Computed values

According to PET-OMat-S (machine-learned potential), rhombohedral SrNiCu2 (R3m, rhombohedral) has a C44 of 12.99 GPa, a Poisson's ratio ν_H in the Hill approximation of 0.308, a polycrystalline longitudinal elastic wave velocity v_l of 4.032 km/s, a S-wave velocity of the polycrystalline material of 2.125 km/s and a Debye temperature from elastic constants of 263.1 K.

According to WC, monoclinic ordered CoVSe1.5S1.5 (Pm, monoclinic) (1 + 1 superlattice) has a mean density of states in a window of roughly ±0.4 eV centred on E_F of 0.616 states/eV per atom.

According to RPA@r2SCAN, monoclinic ordered InSeTe0.5S0.5 (Cm, monoclinic) (1 + 1 superlattice) has a formation enthalpy of -0.45 eV atom⁻¹.

According to r²SCAN, orthorhombic ordered CoNiSn0.5Si0.5 (Pmc2_1, orthorhombic) (1 + 1 superlattice) has a magnetic moment of 0.43 Bohr magnetons per atom.

According to r²SCAN, tetragonal Cs2LaReN4 (I-4, tetragonal) (remark: doubtful) has a directional harmonic mean hole mass ⟨1/m_h*⟩⁻¹ of 1.092 m₀.

At the PET-OMat-S (machine-learned potential) level, hexagonal YPt2Ge (P6_3/mmc, hexagonal) shows a C44 of 54.83 GPa, a highest phonon frequency at q = 0 for the cell used in the calculation of 172.3 1/cm, a Poisson's ratio ν_H in the Hill approximation of 0.351, a polycrystalline longitudinal elastic wave velocity v_l of 4.027 km/s, a S-wave velocity of the polycrystalline material of 1.931 km/s and a Debye temperature from elastic constants of 242.3 K.

According to rMS-RPBEl, KZrO3 (C2/m) (remark: doubtful: it includes the strain energy of another functional's geometry) has a formation enthalpy of -2.37 eV atom⁻¹.

According to r²SCAN, orthorhombic Rh4CuAl3 (Pmmm, orthorhombic) has a formation enthalpy of -0.91 eV atom⁻¹.

According to PET-MAD-S 1.6 (machine-learned potential), trigonal ordered V2CSn0.5Ge0.5 (P-3m1, trigonal) (2 + 2 superlattice) has a Hill-averaged shear modulus G_H of 87.22 GPa, a Young's modulus E in the Hill approximation of 218.5 GPa, a Poisson's ratio ν_H in the Hill approximation of 0.253, a polycrystalline longitudinal elastic wave velocity v_l of 6.165 km/s, a S-wave velocity of the polycrystalline material of 3.547 km/s and a Debye temperature from elastic constants of 504.6 K.

At the GGA-PBEsol level, tetragonal ZrSnSe2S2 (P-4, tetragonal) (2 + 2 superlattice) (remark: doubtful) shows an average electronic part of the relative permittivity of 7.203 and a long-wavelength refractive index n_∞ averaged over polarisation directions of 2.684.

At the TM level, tetragonal ScHfRuCo (P4mm, tetragonal) shows a mean density of states in a window of roughly ±0.4 eV centred on E_F of 0.375 states/eV per atom, an electron spin polarization in an energy window around E_F of 30.07 % and a highest spin moment of any atom of 0.792 μB.

According to SevenNet-l3i5 (machine-learned potential), hexagonal La2NiCuAs2 (P-6m2, hexagonal) has a formation enthalpy of -1.02 eV atom⁻¹.